Within r2SCAN+rVV10, rhombohedral C6H12PN3S [R3m] is found to have an average C Bader charge of 0.18 e, an average H Bader charge of 0.06 e, an average P Bader charge of 2.47 e, an average N Bader charge of -1.06 e and an average S Bader charge of -1.08 e.
Na3Sc3ZrS8 [R-3m] was studied in DFT (r2SCAN), where its average Na Bader charge equals 0.87 e, its average Sc Bader charge equals 1.89 e, its average Zr Bader charge equals 2.23 e and its average S Bader charge equals -1.31 e.
Within DFT (r2SCAN), orthorhombic V6W5Al [Cmmm] is found to have an average V Bader charge of 0.70 e, an average W Bader charge of -0.91 e and an average Al Bader charge of 0.36 e.
Within r2SCAN+U+rVV10, monoclinic MnCrBr6 [C2/m] is found to have an average Mn Bader charge of 1.39 e, an average Cr Bader charge of 1.48 e and an average Br Bader charge of -0.48 e.
Within DFT (r2SCAN), monoclinic Ba2Sr [Cm] is found to have an average Ba Bader charge of 0.20 e and an average Sr Bader charge of -0.29 e.
monoclinic Ag3OsI2F6 [C2/m] was studied in DFT (r2SCAN), where its average Ag Bader charge equals 0.50 e, its average Os Bader charge equals 2.73 e, its average I Bader charge equals -0.23 e and its average F Bader charge equals -0.63 e.
Within DFT (r2SCAN), orthorhombic Ti2AuZn [Pmmm] is found to have an average Ti Bader charge of 1.16 e, an average Au Bader charge of -1.54 e and an average Zn Bader charge of -0.79 e.
Within DFT (r2SCAN), monoclinic Sc5O [C2/c] is found to have an average Sc Bader charge of 0.41 e and an average O Bader charge of -1.62 e.
triclinic C14H15ClN4O [P-1] was studied in r2SCAN+rVV10, where its average C Bader charge equals 0.36 e, its average H Bader charge equals 0.11 e, its average O Bader charge equals -1.20 e, its average N Bader charge equals -1.29 e and its average Cl Bader charge equals -0.21 e.
Within DFT (r2SCAN), cubic Mg3Al2Si3O12 [Ia-3d] is found to have an average Mg Bader charge of 1.79 e, an average Al Bader charge of 2.61 e, an average Si Bader charge of 3.31 e and an average O Bader charge of -1.71 e.
Within r2SCAN+rVV10, NaMgSbSe3 [P21/m] is found to have an average Na Bader charge of 0.85 e, an average Mg Bader charge of 1.67 e, an average Sb Bader charge of 1.07 e and an average Se Bader charge of -1.20 e.
Within r2SCAN+rVV10, monoclinic CsAgZrTe3 [P21/m] is found to have an average Cs Bader charge of 0.77 e, an average Ag Bader charge of 0.05 e, an average Zr Bader charge of 1.82 e and an average Te Bader charge of -0.88 e.
rhombohedral Ag2Mn(BO3)2 [R-3] was studied in r2SCAN+U, where its average Ag Bader charge equals 0.70 e, its average Mn Bader charge equals 2.08 e, its average B Bader charge equals 2.42 e and its average O Bader charge equals -1.39 e.
cubic Sc4AgP [F-43m] was studied in DFT (r2SCAN), where its average Ag Bader charge equals -2.00 e and its average P Bader charge equals -2.29 e.
Within DFT (r2SCAN), cubic VCr4Al [F-43m] is found to have an average V Bader charge of 0.80 e, an average Cr Bader charge of -0.50 e and an average Al Bader charge of 1.20 e.
rhombohedral Ba2Ca2Mg15 [R-3m] was studied in DFT (r2SCAN), where its average Ba Bader charge equals 1.06 e, its average Ca Bader charge equals 1.16 e and its average Mg Bader charge equals -0.30 e.
KCr(CO3)2 [R-3] was studied in r2SCAN+U, where its average K Bader charge equals 0.89 e, its average Cr Bader charge equals 1.98 e, its average C Bader charge equals 2.38 e and its average O Bader charge equals -1.27 e.
Within DFT (r2SCAN), BiRuO4 [Cmcm] is found to have an average Bi Bader charge of 2.02 e, an average Ru Bader charge of 2.17 e and an average O Bader charge of -1.05 e.
tetragonal V5W2Fe [I4/mmm] was studied in DFT (r2SCAN), where its average V Bader charge equals 0.56 e, its average W Bader charge equals -0.90 e and its average Fe Bader charge equals -0.99 e.
Within r2SCAN+rVV10, orthorhombic Ba(OH)2·H2O [Pmc21] is found to have an average Ba Bader charge of 1.63 e, an average O Bader charge of -1.32 e and an average H Bader charge of 0.58 e.
trigonal LiAgPdF6 [P-31c] was studied in DFT (r2SCAN), where its average Li Bader charge equals 0.92 e, its average Ag Bader charge equals 0.99 e, its average Pd Bader charge equals 1.81 e and its average F Bader charge equals -0.62 e.
monoclinic CsSnH [P21/m] was studied in r2SCAN+rVV10, where its average Cs Bader charge equals 0.72 e, its average Sn Bader charge equals -0.23 e and its average H Bader charge equals -0.49 e.
triclinic gallium [P-1] was studied in DFT (r2SCAN), where its average Ga Bader charge equals 0.00 e.
Within DFT (r2SCAN), MgCuAg [P4/nmm] is found to have an average Mg Bader charge of 1.56 e, an average Cu Bader charge of -0.82 e and an average Ag Bader charge of -0.73 e.
Sr2Pd4Zn5 [Fmmm] was studied in DFT (r2SCAN), where its average Sr Bader charge equals 1.40 e, its average Pd Bader charge equals -0.83 e and its average Zn Bader charge equals 0.10 e.
TcRu [P-6m2] was studied in DFT (r2SCAN), where its average Tc Bader charge equals 0.19 e and its average Ru Bader charge equals -0.19 e.
monoclinic BaAuF6 [C2/m] was studied in DFT (r2SCAN), where its average Ba Bader charge equals 1.79 e, its average Au Bader charge equals 1.90 e and its average F Bader charge equals -0.61 e.
Within r2SCAN+rVV10, triclinic C24H26Cl2CoN4O16 [P-1] is found to have an average N Bader charge of -0.73 e, an average H Bader charge of 0.23 e, an average Co Bader charge of 1.46 e, an average C Bader charge of 0.20 e, an average O Bader charge of -1.00 e and an average Cl Bader charge of 3.31 e.
La6CoRh2Au [R3] was studied in DFT (r2SCAN), where its average La Bader charge equals 1.07 e, its average Co Bader charge equals -1.54 e, its average Rh Bader charge equals -1.71 e and its average Au Bader charge equals -1.48 e.
orthorhombic Sc6CuGa5 [Cmmm] was studied in DFT (r2SCAN), where its average Sc Bader charge equals 1.41 e, its average Cu Bader charge equals -1.18 e and its average Ga Bader charge equals -1.45 e.
Within r2SCAN+U, cubic Ba2BiMnO6 [Fm-3m] is found to have an average Ba Bader charge of 1.59 e, an average Bi Bader charge of 2.38 e, an average Mn Bader charge of 1.92 e and an average O Bader charge of -1.25 e.
trigonal SrRhTeO6 [P-31c] was studied in DFT (r2SCAN), where its average Sr Bader charge equals 1.72 e, its average Rh Bader charge equals 1.66 e, its average Te Bader charge equals 3.35 e and its average O Bader charge equals -1.12 e.